First-principles data

Crystal  Space group  Case  Method  Remark  Result
gas-phase oxidative addition Ru(cymene) + SiH2Cl2 → Ru(SiH2Cl)(cymene)Cl  -  cymene: p-cymene  r2SCAN-D4//ωB97X-D3(BJ) (ωB97X-V for some structures)  the same calculation in ωB97M-V missed its lab check on transition metals' reaction enthalpies  reaction enthalpy at 298 K -245.2 kJ/mol
W  Im-3m  Ni on W's site at the coherent twin boundary on (112)  r²SCAN  -  Bader charge of Ni (on the site nearest the fault plane) -0.33 e; distance from Ni to its nearest atom (on the site nearest the fault plane) 2.704 Å; Bader charge of Ni (far from the fault) -0.32 e; distance from Ni to its nearest atom (far from the fault) 2.737 Å; relaxation volume (far from the fault) -3.9 Å³
isolated slab of 10 cation layers cut parallel to the (010) plane of β-Ga2O3 (space group C2/m)  -  orientation referred to a 12.2 Å × 3.0 Å × 5.8 Å cell, in-plane strain εxx = εyy = +2%, uncovered faces  r2SCAN+rVV10  not checked against measurements  in-plane stress along the cell's 5.93 Å edge (of the equally strained bulk crystal, positive if tensile) 8.46 GPa; in-plane stress perpendicular to the cell's 5.93 Å edge (of the equally strained bulk crystal, positive if tensile) 5.88 GPa; in-plane shear stress magnitude along the cell's 5.93 Å edge (of the equally strained bulk crystal) 0.32 GPa; surface stress along the cell's 5.93 Å edge (positive if tensile) -1.62 N/m; surface stress perpendicular to the cell's 5.93 Å edge (positive if tensile) 1.82 N/m; magnitude of the shear surface stress along the cell's 5.93 Å edge 0.45 N/m
layered hexagonal (held flat) AlN with Er on 4.17% of the cation sites  -  stress-free, one quasi-random Al46Er2N48 cell  r2SCAN+rVV10  -  effective coordination number of Al 4.6; mean bond length of Al 1.950 Å; effective coordination number of Er 4.9; mean bond length of Er 2.173 Å; effective coordination number of N 4.6; mean bond length of N 1.955 Å
a-HfO2 (6.7 OH/nm²)  -  MoO2Cl2 adsorbed on a full inhibitor layer of butylphosphonic acid (bound by BuPO3H2 + OH* → PC4H10O3* + H2O; 3.3 per nm²), less one molecule per cell,, surface cell area 1.19 nm²  transition-state theory on HSE06-D3(BJ)//r2SCAN+rVV10  not checked against measurements; one patch of a glass that a learned potential made; with estimated vibrations  Arrhenius activation energy of molecular desorption (400 °C) 1.20 eV; log10 of the rate constant of molecular desorption in s⁻¹ (250 °C) 6.6; log10 of the rate constant of molecular desorption in s⁻¹ (400 °C) 9.2; log10 of the rate constant of molecular desorption in s⁻¹ (550 °C) 10.8
clean (010) face of orthorhombic NiSi (Pnma, shortest axis b)  -  Sn atom (in Cl2Sn; bonded to 2 Cl, and to Si of the surface) of reacted SnCl4 (split into Cl2Sn (on Ni and Si) and 2 × Cl (on Si)), adsorbate coverage of 0.89 per nm²  r2SCAN ΔSCF on r2SCAN+rVV10 geometries  its lab check passed, but had no case like this; the thin slab distorts; the surface is metastable, as it has a lower form; its calibration, in a metal, may not carry over; other products may be lower  core-level Sn 3d5/2 binding energy (from the Fermi level, calibrated to one measured line) 485.70 eV
LiF(100)  -  reaction Li(HCOO)* → Li vacancy + Li(HCOO)(g) at a top Li atom (originally bonded to 5 F), 1.18 nm² cell  RPBE//r2SCAN+rVV10  not checked against measurements  desorption energy of the etch product 2.05 eV
Ir single atom on a free-standing 1H-MoSe2 monolayer with a single O-for-Se substitution in the top Se layer  -  -  r2SCAN+rVV10  this method missed its lab check  binding energy (at its deepest site, against the free atom, positive if bound) 3.49 eV; energy relative to the free atom (at the transition state for passing through) -1.89 eV; energy relative to bulk Ir (at its deepest site) 4.10 eV; energy relative to bulk Ir (at the transition state for passing through) 5.69 eV; energy relative to an adatom on the pristine sheet (at its deepest site) -0.59 eV; energy relative to an adatom on the pristine sheet (at the transition state for passing through) 1.01 eV
the gas-phase dissociation FeO(OH)2⁻ → Fe(OH)2 + O⁻  -  -  ωB97M-V//ωB97X-D3(BJ)  not checked against measurements; unsure, as CCSD(T) disagrees; the double hybrid and the other functionals disagree  dissociation energy at 0 K 3.87 eV
slab model of the orthorhombic Pca21 Hf0.5Zr0.5O2 (001) surface (free-standing, 6 cation layers)  -  polar axis c, Hf and Zr in alternate planes, with 1 × (O²⁻ added on the positive face and O²⁻ taken off on the negative face) per 26 Å² cell, faces named by its polarization as cut  r2SCAN+rVV10  not checked against measurements; the film left that phase as it relaxed, and what it became depends on the search  mean bond length in cation layer 1 (counted from the polarization's positive face) 2.062 Å; mean bond length in cation layer 2 (counted from the polarization's positive face) 2.122 Å; mean bond length in cation layer 3 (counted from the polarization's positive face) 2.128 Å; mean bond length in cation layer 4 (counted from the polarization's positive face) 2.128 Å; mean bond length in cation layer 5 (counted from the polarization's positive face) 2.122 Å; mean bond length in cation layer 6 (counted from the polarization's positive face) 2.062 Å
Si-doped rutile TiO2 (1 Si replacing Ti in 8 formula units)  -  stress-free, space group C2/m, the ideal rutile cell's axes a ≤ b  PBEsol on r2SCAN+rVV10 geometries  not checked against measurements  mean Born effective charge of O along a -2.87 e; mean Born effective charge of O along b -2.87 e; mean Born effective charge of O along c -3.49 e
β-Si3N4(0001) surface with 6.0 NH2 and 6.0 NH groups per nm²  -  I atom (bonded to Hf; accepting 2 H bonds from N; one of 4 alike) of intact adsorbed HfI4, adsorbate coverage of 0.67 per nm²  r2SCAN ΔSCF on r2SCAN+rVV10 geometries  its lab check passed, but had no case like this  core-level I 3d5/2 binding energy (from the vacuum level of the adsorbate-free surface, calibrated to one measured line) 623.41 eV